Within r²SCAN+rVV10, a polar o-phase (Pca21) HfO2 (100) film with 6 layers of metal ions and vacuum on both sides (polar axis: c, supercell: 1×2 (51 Å²), surfaces: bare, defects per supercell: 1 Ca_Hf + 1 V_O, dopant position: second cation layer) (remark: not checked against measurements; includes a move of the O vacancy to the surface) is found to have an average bond-vector change from doping in cation layer 1, counting from the doped side of 0.58 Å, an average bond-vector change from doping in cation layer 2, counting from the doped side of 0.42 Å, an average bond-vector change from doping in cation layer 3, counting from the doped side of 0.18 Å, an average bond-vector change from doping in cation layer 4, counting from the doped side of 0.03 Å, an average bond-vector change from doping in cation layer 5, counting from the doped side of 0.02 Å and an average bond-vector change from doping in cation layer 6, counting from the doped side of 0.01 Å.

Within r²SCAN ΔSCF, an added O atom (bonded to 2 Hf at 1.93 to 1.97 Å with an angle of 111°; 4.1 Å into the monoclinic HfO2(010) from the electrode's outer plane) at interstitial O (4.1 Å into the monoclinic HfO2(010) from the electrode's outer plane) in a stack of TiN(001)/m-HfO2(010)/TiN(001) stack (remark: atoms' shifts narrowly missed their lab check; one small model of the interface; the stack has a lower, rebuilt form; includes a wider rearrangement of the stack; atoms move off their sites; the oxide's binding energies are probably too high) is found to have an O 1s BE (vs. EF, calibrated to one measured line) of 530.03 eV.

Within DD-PBE0, F on O's site in amorphous Ga-Zn oxide (Ga:Zn = 1:1) (at an O site originally bonded to Ga at 1.84 Å, Ga at 1.86 Å, Zn at 1.94 Å) (remark: a learned potential made the glass; not checked against measurements; one site in one model) is found to have a Fermi level, counted upwards from the conduction band minimum, at which the ion takes two electrons and parts into a neutral O vacancy and a distant ion (charge +1) of -0.42 eV.

Within r²SCAN+rVV10, a single Re adatom on Si(111), with one Cl on each top Si atom (remark: this method missed its lab check on metal adatoms) is found to have an Eb of the adatom relative to the free atom (negative = bound) of -3.847 eV.